DFT results

[DFT (r2SCAN)] Au-Al compound AuAl8 (No. 139): lattice constant a = 8.489 Å, lattice constant c = 3.976 Å, density = 4.785 g/cm³, mean distance to the nearest neighbour = 2.816 Å, shortest distance between two atoms = 2.813 Å
[hybrid DFT (HSE06)] lanthanum gold sulfide La3AuS6 (No. 2), (110) surface, 10.7 Å film: calculated smallest direct gap = 1.589 eV
[optB88-vdW] Ru-Pt compound RuPt2 (No. 139), (001) surface, 5.8 Å film (remark: doubtful: it includes the strain energy of another functional's geometry): surface energy = 1.98 J/m2
[OFR2] TiMoCN (No. 164): density of states within about 0.4 eV of the Fermi level = 0.507 states/eV per atom
[SOGGA] lanthanum chromium selenide LaCrSe3 (No. 62): net magnetic moment = 0.60 μB/atom
[DFT (r2SCAN)] Hf6InN (R-3), P substituting for N, 1 in 4: lattice constant a = 8.515 Å, lattice constant c = 7.712 Å, mean distance from the doped site to its 6 nearest neighbours = 2.448 Å, change in volume per atom = 2.687 %
[PBEsol+DMFT] rubidium silver chromium chloride Rb2AgCrCl6 (No. 148), S(Cl), 1 in 18: largest lasting moment of a d shell in the paramagnet = 3.127 μB, largest instantaneous moment of a d shell = 3.288 μB
[BEEF-vdW] strontium copper germanide SrCu3Ge2 (No. 12), (100) surface, 7.1 Å film (remark: doubtful): density of states within about 0.2 eV of the Fermi level = 0.504 states/eV per atom
[optB88-vdW] okayamalite (Ca2B2SiO7), (100) surface, 3.5 Å film: electron affinity = 2.17 eV
[mBEEF] AlSiO3, thin (10-10)-oriented layer, about 8 Å thick (on the ordered crystal's own axes), with Te for the outermost O: ionization energy = 3.94 eV
[DFT (r2SCAN)] SrAg2Al5 (Immm), Cu substituting for Ag, 1 in 8: density of states within about 0.4 eV of the Fermi level = 0.271 states/eV per atom
[optB88-vdW] Mg-In compound Mg7In (No. 225), Sn(In), 1 in 8 (remark: doubtful: it includes the strain energy of another functional's geometry): substitution energy = 0.08 eV